First-principles data

r2SCAN meta-GGA run on Ba2Cu2Al (space group Immm) finished: absorption of a small sphere in water (400 to 700 nm) = 27 μm²/μm³, absorption of a small sphere in water (700 to 1350 nm) = 5.9 μm²/μm³